Calculated properties

| Formula | Symmetry | System | Theory | Remark | Result |
|---|---|---|---|---|---|
| Ag2HgO2 | I4/mmm | on the lattice of K2HgO2 | GGA-PBEsol | doubtful | average DOS within approximately ±0.2 eV of the Fermi level 0.223 states/eV per atom |
| ordered Sn0.25Ge0.125Si0.625 | Pm, monoclinic | - | GFN1-xTB (tight binding) | - | B0 64 GPa |